We ran HSE06 on an AgCu2Al4(10-11) slab [R-3m] (12.0 Å film) and found that its work function Φ is 4.2 eV.

When W2SO5 [P4mm] is calculated with r²SCAN, the orientationally averaged effective hole mass (harmonic average) is 1.320 mₑ, the G_VRH is 39.98 GPa, the polycrystalline Young's modulus (Hill) is 96.07 GPa and the Poisson's ratio ν_H in the Hill approximation is 0.202.

We ran r2SCAN+D3(BJ)-ATM on As substituting for Zn (6-fold site) in Zn2TiO4 [P4322] (1 in 8) and found that its net spin magnetic moment per cell is 1 μ_B and its maximum site-projected spin moment is 0.416 μ_B.

We ran SevenNet-0 (machine-learned potential) on C replacing N (next to 2 Hf, 3 Sc and 1 Zr) in Sc4Hf3ZrN8 [R-3m] (1 in 16) and found that its substitution energy is 1.9 eV.

When Bi substituting for Ge in Rb2CdGe [Cmcm] (1 in 8) is calculated with r²SCAN, the lattice parameter along the a axis is 11.07 Å, the unit cell dimension b is 8.545 Å, the cell length c is 6.416 Å, the average distance from the impurity site to the 2 nearest atoms is 2.880 Å and the relative variation of the volume per atom is 1.526 %.

When an AgCuAl3(10-10) slab [P-3m1] (11.0 Å film) is calculated with PBEsol, the surface energy γ is 1.3 J/m².

When a neutral Al vacancy in Hf2NbAl [P4/mmm] (32-atom cell) is calculated with r²SCAN, the near-Fermi-level density of states (DOS, window half-width ≈ 0.4 eV) is 0.921 states/eV per atom.

We ran HSE06 on an Y3AuZn2(11-20) slab [P-3m1] (12.5 Å film) and found that its near-Fermi-level density of states (DOS, window half-width ≈ 0.2 eV) is 0.615 states/eV per atom.

We ran HSE06 on Mg replacing Au in Au3NbTe4 [P-43m] (1 in 12) and found that its calculated maximum bandgap in the neighbourhood of the Fermi energy is 1.056 eV and its calculated occupied-unoccupied gap is 0.000 eV.

We ran r²SCAN on Mn replacing Fe in FeAl6 [Cmcm] (1 in 4) and found that its lattice parameter along the a axis is 7.403 Å, its unit cell dimension b is 6.400 Å, its cell length c is 8.707 Å, its average distance from the impurity site to the 10 nearest atoms is 2.522 Å and its relative variation of the volume per atom is 0.442 %.

We ran r²SCAN on Pd replacing Cu in SrAgCu [I-4m2] (1 in 10) and found that its near-Fermi-level density of states (DOS, window half-width ≈ 0.4 eV) is 0.381 states/eV per atom.

When Ga substituting for Zn (site 2 of 4) in HgZn2SSe2 [Pm] (1 in 8) is calculated with r²SCAN, the substitution energy is 1.2 eV.